r2SCAN run on YSc3 (P63/mmc) finished: electrons outside the atoms per formula unit = 0.11
r2SCAN run on Cu₆Mg₆Y (No. 71) finished: electrons outside the atoms per formula unit = 0.09
r2SCAN run on Y5Rh2Ge (I4/mcm) finished: electrons outside the atoms per formula unit = 0.08
r2SCAN run on IrY₃O (No. 63) finished: electrons outside the atoms per formula unit = 0.08
r2SCAN run on HfMg₁₄Sb (No. 38) finished: electrons outside the atoms per formula unit = 0.58
r2SCAN run on Y16Mg3Ir4Al (R3m) finished: electrons outside the atoms per formula unit = 0.32
r2SCAN run on Ba5In2Sb (I4/mcm) finished: electrons outside the atoms per formula unit = 0.09
r2SCAN run on Zr₂MgSc₂ (No. 164) finished: electrons outside the atoms per formula unit = 0.05